Computed values

We ran hybrid DFT (HSE06) on a (11-20) slab of AuAg4In [P3m1, trigonal] (7.4 Å thick layer) and found that its electronic density of states near the Fermi level (within about 0.2 eV) is 0.275 states/eV per atom. We ran DFT (r2SCAN) on niobium replacing chromium in CrMn2Ni [Fm-3m, cubic] (site fraction 1/8) (remark: doubtful) and found that its electronic density of states near the Fermi level (within about 0.4 eV) is 0.583 states/eV per atom, its spin polarization near the Fermi level is 4.13 %, its total magnetization of the cell is 44.75 μB and its largest single-site spin moment (m_max) is 3.788 μB.